When the 193Ir Mössbauer parameters of trigonal Ba$_{3}$ZnRuIrO$_{9}$ [P$\bar{3}$m1] is calculated with r²SCAN, the quadrupole splitting ΔE$_{Q}$ of Ir is -2.13 mm/s, the zz component of the Ir electric-field-gradient tensor in its principal axis system is -13.4 ×10²¹ V/m² and the electric field gradient asymmetry η at the iridium nucleus is 0.41.

We ran r²SCAN+rVV10 with HSE06 band edges on Sb on Sn's site in SnF4 [I4/mmm] (in the growth that favours it most) and found that its energy of defect formation with the Fermi level at the gap centre is -0.37 eV.

We ran r²SCAN on rhombohedral Sr-Pt-Sn compound Sr$_{2}$Pt$_{3}$Sn [R$\bar{3}$m] and found that its zz component of the Pt electric-field-gradient tensor in its principal axis system is -15.5 ×10²¹ V/m² and its electric field gradient asymmetry η at the platinum nucleus is 0.21.

We ran r²SCAN on orthorhombic yttrium nickel nitride Y$_{3}$NiN [Cmcm] and found that its net spin moment is 0.00 μB/atom.